m-HfO₂(1̄11) (bare, then O exchanged for 2 F, 5.3/nm²), recoil ejection of HfF4 from the surface, HfF₄ (bridging ligands included) given a 15.76 eV kick normal to and out of the surface, 3 Hf-O, 1 Hf-F and 4 F-Hf bonds to the surface, Hf lying 1.86 Å below the top atom, 1.31 nm² lateral cell, 0 K, one MD run, desorbing fragment = kicked atoms with retained ligands, minus any that broke loose by r2SCAN molecular dynamics (remark: may be off, as the trajectory didn't conserve energy well) -> kinetic energy associated with the fragment's normal velocity at 153.32 fs 2.90 eV, kinetic energy associated with the fragment's normal velocity at 189.13 fs 2.23 eV, kinetic energy associated with the fragment's normal velocity at 228.13 fs 1.73 eV, kinetic energy associated with the fragment's normal velocity at 272.27 fs 1.52 eV
m-ZrO₂(1̄11) (bare, then O exchanged for 2 Cl, 3.0/nm²), recoil ejection of Zr from the surface, kick along the outward normal to the Zr atom, which has 4 Zr-O and 2 Zr-Cl bonds to the surface and lies 2.35 Å below the highest atom, 1.33 nm² cell at 0 K, one trajectory after a recoil of 20.5 eV, the departing fragment being the kicked atoms with any ligands that hung on them, less any that have broken away by r2SCAN molecular dynamics (remark: may be off, as the trajectory didn't conserve energy well) -> kinetic energy associated with the fragment's normal velocity at 8.25 fs 18.39 eV, kinetic energy associated with the fragment's normal velocity at 17.34 fs 14.34 eV, kinetic energy associated with the fragment's normal velocity at 25.81 fs 11.44 eV, kinetic energy associated with the fragment's normal velocity at 37.09 fs 8.22 eV, kinetic energy associated with the fragment's normal velocity at 51.83 fs 4.52 eV, kinetic energy associated with the fragment's normal velocity at 69.99 fs 2.02 eV